First-principles data

compound & symmetry & method & mixing enthalpy with respect to Cm Cd$_{2}$Zn$_{3}$S$_{3}$Te$_{2}$ and Cm Hg$_{2}$Zn$_{3}$S$_{3}$Te$_{2}$ [meV per atom] \\
\hline
CdHgZn3S3Te2 & Cm & HSE06 hybrid DFT & 0.710 \\